## layer of atomic N on the Si-terminated MnP-type RhSi(011) surface, axes b < a < c, 5.1 N atoms/nm²
rev-vdW-DF2 results
remark: this method missed its lab check on pure metals; metastable, as a structure with another adatom moved lies lower
per-N average adsorption energy relative to gaseous NH₃ minus 3/2 gaseous H₂, negative if exothermic: 1.50 eV